C4H8ClN5 in P-1 by r2SCAN+rVV10 → formation energy per atom -0.29 eV atom⁻¹
AgPtY₂ in Amm2 by r²SCAN → formation energy per atom -0.83 eV atom⁻¹
FePdP6 in C2/m by r²SCAN → formation energy per atom -0.38 eV atom⁻¹
Ge₄La₂NbPt₃ in P-4m2 by r²SCAN → formation energy per atom -0.94 eV atom⁻¹
FeP3 in P-1 by r²SCAN → formation energy per atom -0.36 eV atom⁻¹
CaAgFeF6 in P42nm by r2SCAN+U → formation energy per atom -2.83 eV atom⁻¹
AuZr in P4/nmm by r²SCAN → formation energy per atom -0.60 eV atom⁻¹
In₂PdYb in Cmcm by r²SCAN → formation energy per atom -0.73 eV atom⁻¹
CaLa₂Sr in R3m by r²SCAN → formation energy per atom 0.03 eV atom⁻¹
Ca₆IrSb₂ in P-62m by r2SCAN+rVV10 → formation energy per atom -0.80 eV atom⁻¹
BeCeNiP₂ in I-4m2 by r²SCAN → formation energy per atom -0.96 eV atom⁻¹
BaI₆MnNa₂ in R3 by r2SCAN+U+rVV10 → formation energy per atom -1.40 eV atom⁻¹
Sc4ZrPd in P4/mmm by r²SCAN → formation energy per atom -0.26 eV atom⁻¹
CsKO₃Sn₂ in R-3m by r2SCAN+rVV10 → formation energy per atom -1.61 eV atom⁻¹
C₁₃H₁₅NO₆ in P2₁ by r2SCAN+rVV10 → formation energy per atom -0.33 eV atom⁻¹
IrNiSn₂ in Pmma by r²SCAN → formation energy per atom -0.20 eV atom⁻¹